Calculated properties

Formula & Theory & Result \\
\hline
cubic FeCo(110) on top of cubic NbN(100) & r²SCAN+rVV10 & work of separation 2.70 J/m^2; closest atomic contact across the interface 2.22 Å; contact potential difference (CPD) 1.81 eV \\
Imma SiB3(100) on F-43m YNiSb(100) & r²SCAN+rVV10 & work of separation 2.73 J/m^2; closest atomic contact across the interface 2.25 Å; interface dipole Δ 1.52 eV \\